Computed values

| Formula | Symmetry | Case | Theory | Remark | Result | experimental value |
|---|---|---|---|---|---|---|
| Ta3Nb2C5 | Immm | (001) surface, 15.7 Å film | MACE-MPA-0 (machine-learned potential) | - | surface energy 2.73 J/m² | - |
| Na2SnI4 (sodium tin iodide) | Cmmm | - | PET-OMat-S (machine-learned potential) | - | Hill shear modulus 6.34 GPa; E_VRH 15.95 GPa; polycrystalline Poisson's ratio ν (Hill average) 0.257; polycrystalline longitudinal sound velocity 2.208 km/s; shear sound speed (polycrystalline) 1.263 km/s; Θ_D (elastic) 122.1 K | - |
| RuO2 | Pa-3 | - | DFT (LDA) | doubtful: it includes the strain energy of another functional's geometry | E_f -1.48 eV/atom | RuO2 (P42/mnm): formation enthalpy = -72.8 kcal/mol, or -1.05 eV/atom (298 K) |
| RbMgRhCl6 (rubidium magnesium rhodium chloride) | P312 | (11-20) slab, 9.4 Å thin film | DFT (PBEsol) | - | CBM depth below vacuum 5.63 eV | - |
| Hf4Bi3Sb5 (hafnium bismuth antimonide) | Fmm2 | - | r2SCAN+SOC | - | ΔE_mix vs. P4/nmm HfSb2 and P4/nmm HfBi2 1.842 meV atom⁻¹ | - |
| RaWF6 (radium tungsten fluoride) | R-3m | (11-20) slab, 11.4 Å thin film | DFT (PBEsol) | - | WF 3.51 eV | - |
| SrNi2Ge2 (strontium nickel germanide) | Fmmm | - | DFT (r2SCAN) | - | ρ 6.520 g/cc; mean distance to the closest neighbouring atom 2.539 Å; mean bond length at the Ni site for 4-fold coordination 2.352 Å | - |
| F6GeTl2(110) surface | Fm-3m | 9.0 Å thin film | HSEsol | - | calculated minimum direct energy gap 5.941 eV | - |